Computed values

Mn at the Σ = 9 (221)[11̄0] symmetric tilt grain boundary in fcc Cu, 1.3 solute atoms per nm² by GGA-PBEsol (remark: the same calculation in r2SCAN missed its lab check) → lowest segregation energy E_seg,min with respect to the most stable solute site in bulk Cu (negative if bound) -0.04 eV